DFT results

1. Ba3 O9 Sn2 Ti1 (P4/mmm): DFT (PBEsol) (remark: doubtful) hole mass (harmonic mean over directions) 1.783 m_e
2. Br6 Cs1 Ge2 K1 (Pm), -3% uniaxial deformation along [100], cell otherwise fixed: r2SCAN meta-GGA (remark: doubtful) hole mass (harmonic mean over directions) 2.081 m_e